Formula, System, Method, QTAIM atomic charge of O in the ground state [e], O Bader charge variation ΔQ with respect to the perfect lattice [e]
low quartz (silicon(IV) oxide), "complex formed by hafnium at the silicon position and a vacant silicon site (HfSi–VSi), charge 0, atom: O with 2 O at 1.44 to 1.48 Å and 1 Hf at 2.44 Å, part of the defect", r²SCAN, -0.14, 1.48